DFT results

| Crystal | Case | Method | Remark | Interatomic distance of the F-Si bond (adsorbate to substrate) [Å] | z coordinate relative to the highest non-hydrogen atom of the slab without adsorbate [Å] |
|---|---|---|---|---|---|
| amorphous SiO2 with 2.1 OSiMe3 and 2.1 OH per nm² | F atom (bonded to Si of the surface) of reacted MoF6 (split into CH3F5Mo (with CH3 from the slab, with no bond to the surface) and F (on Si)), adsorbate coverage of 0.69 per nm² | r2SCAN+rVV10 | one small patch, and a learned potential made the glass; the surface is metastable, as it has a lower form; other products may be lower | 1.63 | -0.5 |